Computed values

Task: estimate the r2SCAN+rVV10 result for MnTiSc<sub>3</sub>P<sub>5</sub> (space group P6<sub>3</sub>/mmc, hexagonal).
Answer: average volume per atom 17.1 A^3/atom

Task: estimate the r2SCAN result for Mn<sub>3</sub>MgGe<sub>2</sub> (space group P4mm, tetragonal).
Answer: formation energy per atom -0.20 eV per atom